DFT results

Within r2SCAN, IrP2 (P21/c) (temperature: 300) is found to have a r2SCAN-BTE phonon thermal conductivity at 300 K, maximised over all directions of 53.69 W m-1 K-1, an average lattice thermal conductivity κL at 300 K without isotope scattering (Boltzmann transport equation, r2SCAN) of 51.57 W m-1 K-1, a 4ph share of heat-carrying phonon scattering at T = 300 K in r2SCAN of 1 %, a phonon mean free path at 50% cumulative lattice thermal conductivity at 300 K (BTE, r2SCAN) of 287.4 nm, a r2SCAN phonon thermal conductivity in the a direction at 300 K from Boltzmann transport theory of 46.25 W m-1 K-1 and a r2SCAN lattice thermal conductivity κL in the b direction at 300 K from the phonon Boltzmann equation of 53.64 W m-1 K-1.

Ca₃PbSe₄ (I4/mmm) was studied in r2SCAN+rVV10, where its total magnetic moment per atom equals 0.00 Bohr magnetons per atom.